Rh₃Mg₂Sc (P3̄m1, #164) by r2SCAN → volume 15.3 Å³/atom
Y₅AsTe₄ (I4/mmm, #139) by derived from Eliashberg theory (on r2SCAN's linear response, with PBEsol's spin-orbit correction) → thermodynamic critical field at 0 K 2 mT
Sr₅Ge₃ (I4/mcm, #140) by r2SCAN → width of the hyperbolic range of photon energy 0.00 eV, chroma C* 6, lightness L* 74, redness a* -4, yellowness b* -4, share of sunlight that a flat surface absorbs 59 %
Zn₃Ag₂ (C2/m, #12) by r2SCAN+rVV10, from the Fermi surface → mean plasma frequency 8.08 eV
KNdZnTe3 (Cmcm) by r2SCAN+rVV10 → volume 33.8 Å³/atom
Ga₄Ag₄Sr₃(110) surface (Immm, #71) by r2SCAN → surface energy 0.76 J/m2
AlZn₂NaS₄ (Pmn2₁, #31), temperature: 300 by r2SCAN+rVV10 → lattice thermal conductivity along c at 300 K by the Boltzmann equation in r2SCAN 4.36 W/(m K)
Na₂SiO₃ (sodium metasilicate) (Cmc2₁, #36) by HSE06 → calculated band gap 5.78 eV
Tl6WO12 (R-3) by HSE06 → calculated least direct gap 1.47 eV, density 10.40 g/cm³, energy above competing phases 8 meV/atom
SnMg₇ (P6̄m2, #187) by Eliashberg theory (on r2SCAN's linear response, with PBEsol's spin-orbit correction) → product of λ and the phonons' mean square energy 138.2 meV², logarithmic mean energy of the phonons that couple in r2SCAN, with any correction for spin-orbit coupling 12.4 meV
AlV (Cmmm, #65) by r2SCAN → largest atomic moment 1.55 μB, magnetisation 0.00 T, size of the spin polarisation at Fermi level 0.00 %, lead of parallel spins over the best other order -58 meV per magnetic atom
ZnAgCa (C2/m, #12) by r2SCAN → density 5.41 g/cm³, energy above competing phases 3 meV/atom, cohesive energy 2.44 eV/atom, states at Fermi level 0.54 per eV per atom
CaSnSe2 (P4/mmm) by r2SCAN+rVV10 → shear modulus 31 GPa, Young's modulus 79 GPa
Zr₄InSe₈ (R3̄m, #166) by G0W0@r2SCAN → narrowing of the bands at the Fermi level by G0W0 from r2SCAN -7 %, occupied bandwidth by G0W0 from r2SCAN 7.19 eV, quasiparticle weight Z at the Fermi level by G0W0 from r2SCAN 0.648
MgNiGe2O6 (C2/c) by r2SCAN+U → free path beyond which half of the heat is carried at 300 K by the Boltzmann equation in r2SCAN+U 99.1 nm, share of the heat-carrying phonons' scattering that is by four-phonon collisions at 300 K by the Boltzmann equation in r2SCAN+U 2.9 %, share of the lattice thermal conductivity in r2SCAN+U at 300 K that is left in grains of 50 nm 43.2 %
CuAu-ordered silver indium selenide (P4̄m2, #115) by HSE06 → calculated least direct gap 0.73 eV, density 5.60 g/cm³, energy above competing phases 12 meV/atom; vs measured: AgInSe2 (chalcopyrite, I-42d): band gap 1.24 eV (300 K), density 5.81 g/cm³ (X-ray)